Computed values

| Crystal | Symmetry | System | Functional | Result |
|---|---|---|---|---|
| monoclinic GaTe | - | silver interstitial defect | the study of a defect (r²SCAN+rVV10, against HSE06's band edges) | defect formation energy for a midgap Fermi level, minimized over the allowed atomic chemical potentials 1.30 eV; ΔE_f of the interstitial (E_F at mid-gap, μ of the pure element) 1.30 eV |
| monoclinic Zn3TeSe2 | Cc, no. 9 | silver incorporated on the zinc sublattice | the study of a defect (r²SCAN+rVV10, against HSE06's band edges, with one trapped carrier's self-interaction removed) | defect formation energy for a midgap Fermi level, minimized over the allowed atomic chemical potentials 0.49 eV; mid-gap defect formation energy minimised over sites and allowed chemical potentials 0.41 eV |
| monoclinic Sc2GeTe4 | C2/m, no. 12 | antimony incorporated on the tellurium sublattice | the study of a defect (r²SCAN+rVV10, against HSE06's band edges) | defect formation energy for a midgap Fermi level, minimized over the allowed atomic chemical potentials 1.04 eV; mid-gap defect formation energy minimised over sites and allowed chemical potentials 1.04 eV |
| orthorhombic ordered In0.5Al0.5N | Pmc2_1, no. 26 | iron interstitial defect | the study of a defect (r²SCAN, against HSE06's band edges) | defect formation energy for a midgap Fermi level, minimized over the allowed atomic chemical potentials 3.10 eV; ΔE_f of the interstitial (E_F at mid-gap, μ of the pure element) 3.00 eV |
| Cd5ZnO6 | C2/m | interstitial Na | the study of a defect (r²SCAN, against HSE06's band edges) | defect formation energy for a midgap Fermi level, minimized over the allowed atomic chemical potentials 0.86 eV; ΔE_f of the interstitial (E_F at mid-gap, μ of the pure element) -0.16 eV |
| orthorhombic ordered Sn0.5Ge0.5O2 | Cmmm, no. 65 | bromine interstitial defect | the study of a defect (r²SCAN, against HSE06's band edges) | defect formation energy for a midgap Fermi level, minimized over the allowed atomic chemical potentials 8.16 eV; ΔE_f of the interstitial (E_F at mid-gap, μ of the pure element) 7.08 eV |
| Cu2ZnSiTe2S2 | C2 | Rh on Si's site | the study of a defect (r²SCAN, against HSE06's band edges) | defect formation energy for a midgap Fermi level, minimized over the allowed atomic chemical potentials 2.40 eV |
| triclinic Sr7V4Te12O41 | P-1, no. 2 | titanium incorporated on the vanadium sublattice | the study of a defect (r²SCAN, against HSE06's band edges) | defect formation energy for a midgap Fermi level, minimized over the allowed atomic chemical potentials 0.99 eV |